DFT results

| compound | case | theory | remark | Fermi-referenced W 4f7/2 XPS binding energy calibrated to a single measured peak [eV] | W 4f7/2 CLS relative to the substrate component [eV] |
|---|---|---|---|---|---|
| bare W(110) | surface W atom (bonded to 10 W, and to O of the adsorbate; 0.1 Å above the adsorbate-free surface's top heavy atom; one of 2 alike) beside the adsorbed product of the step MoO2Cl2 → MoO2Cl* + Cl*, coverage 0.88 per nm² | PBEsol ΔSCF on r²SCAN+rVV10 geometries | its lab check passed, but had no case like this; the product may have lower forms | 31.54 | 0.15 |